Mg6Cr2S9 (space group P-31m)
functional: r²SCAN
modulus of rigidity: 53 GPa
modulus of elasticity in tension: 130 GPa

Be₁₇Nb₂ (space group No. 166)
functional: PBEsol
modulus of rigidity: 156 GPa
modulus of elasticity in tension: 344 GPa
observed: shear modulus = 143 GPa (hR19), Young's modulus = 320 GPa (hR19)

BiBa₃N₆ (space group No. 200)
functional: r²SCAN
modulus of rigidity: 8 GPa
modulus of elasticity in tension: 23 GPa

Mg₂SrTeO₆ (space group No. 12)
functional: r²SCAN
modulus of rigidity: 51 GPa
modulus of elasticity in tension: 128 GPa

AgCaO₂ (space group No. 64)
functional: r²SCAN
modulus of rigidity: 45 GPa
modulus of elasticity in tension: 118 GPa

HfBeAs2 (space group P3m1)
functional: r²SCAN+rVV10
modulus of rigidity: 55 GPa
modulus of elasticity in tension: 137 GPa

ZrHfN₂ (space group No. 141)
functional: r²SCAN
modulus of rigidity: 165 GPa
modulus of elasticity in tension: 412 GPa

TiZrTe₆ (space group No. 6)
functional: r²SCAN+rVV10
modulus of rigidity: 19 GPa
modulus of elasticity in tension: 48 GPa

Be₃ZnSe₄ (space group No. 186)
functional: r²SCAN
modulus of rigidity: 47 GPa
modulus of elasticity in tension: 116 GPa

Al₂Au₂SrBa₂O₅ (space group No. 1)
functional: r²SCAN
modulus of rigidity: 23 GPa
modulus of elasticity in tension: 61 GPa

Ta₂Tl₂Si₃O₁₂ (space group No. 198)
functional: r²SCAN
modulus of rigidity: 63 GPa
modulus of elasticity in tension: 159 GPa

WSb₂O₆ (space group No. 42)
functional: r²SCAN
modulus of rigidity: 41 GPa
modulus of elasticity in tension: 98 GPa